When substitutional thallium on the cadmium site (site 5 of 5) in Zn5Cd5S8Te2 [P1, triclinic] (1 in 10) is calculated with r²SCAN+D3(BJ) (remark: doubtful), the computed widest gap near the Fermi level is 0.483 eV.
When CaKCl3 [Cmcm, orthorhombic] is calculated with DD-r²SCANH (remark: doubtful: the step to a band edge, which was taken from another method's bands, may not hold here), the computed widest gap near the Fermi level is 8.814 eV and the computed gap between filled and empty levels is 8.814 eV.
When Nb substituting for Ti in Hf2ZrTiO8 [P-42m] (1 in 4) is calculated with DFT-r2SCAN, the computed widest gap near the Fermi level is 3.309 eV and the computed gap between filled and empty levels is 0.474 eV.
When In substituting for Ga (site 1 of 4) in Ga2AlAsSb2 [Pm] (1 in 8) is calculated with HSE12, the computed widest gap near the Fermi level is 0.788 eV and the computed gap between filled and empty levels is 0.788 eV.